DFT results

| crystal | functional | remark | electron Schottky barrier [eV] | hole Schottky barrier [eV] |
|---|---|---|---|---|
| NbN on top of AlAs(110) | r2SCAN with HSE06 band edges | this method failed a lab check: a barrier's change between two contacts on one III–V crystal; this method failed a lab check: a barrier's change between two nitrides or other such compounds on Si or Ge | 0.70 | 1.29 |